Computed values

| crystal | space group | functional | mean atomic volume [A^3/atom] |
|---|---|---|---|
| hexagonal UZr7B16 | P6/mmm | r²SCAN | 10.6 |
| trigonal La3Al2Se7 | P3 | r2SCAN+rVV10 | 26.5 |
| trigonal Zr3C2Sb2 | P-3m1 | r²SCAN | 20.2 |
| tetragonal WCrSn | P4/nmm | r²SCAN | 18.6 |
| MgAuScO3 | P21/m | r²SCAN | 12.2 |
| cubic Ag3VS4 | P-43m | r2SCAN+rVV10 | 21.9 |
| NaCaBiWO6 | Pna21 | r²SCAN | 15.9 |
| InMoF6 | R-3 | HSE06 | 15.7 |